asymmetric 21.8° grain boundary (1 -5 3)/(1 -17 5) (Σ21) in fcc Ir by r2SCAN -> excess volume per unit area 0.31 Å, minimum Ir–Ir separation 2.41 Å
the asymmetric 35.4° grain boundary (1 -4 1)/(-11 -4 5) (Σ27) in fcc Cu by r2SCAN -> excess volume per unit area 0.30 Å, minimum Cu–Cu separation 2.29 Å